DFT results

We ran MS-PBEl on cubic RuSrBa2O6 (Fm-3m) and found that its formation enthalpy is -2.06 eV/atom. When rhombohedral Cr2Ti2HfN5 (R3m) is calculated with PBEsol+DMFT, the largest paramagnetic-state d-shell local moment at long times is 2.261 μB and the largest instantaneous d-shell magnetic moment is 2.665 μB.